Simulation summary

crystal	system	theory	remark	γ_surf (mean of both faces, relative to the crystal and free O2 at 0 K) [J/m^2]	relative energy (references: bulk monoclinic P21/c and free O2, 0 K) [meV per cation]	energy relative to the most stable structure found for this film [meV per cation]	size of the vacuum-level shift from one face to the other [eV]
isolated slab with 6 metal-atom layers built from bulk P42/nmc Hf0.5Zr0.5O2 in the (001) orientation	top and bottom each with 1 extra O as peroxide per 26 Å² cell, alternating atomic layers of Hf and Zr, (hkl) in the 3.6 × 3.6 × 5.2 Å setting	r2SCAN+rVV10	not checked against measurements; it may have no barrier to the lower form; only metastable	1.66	536.6	13	0.00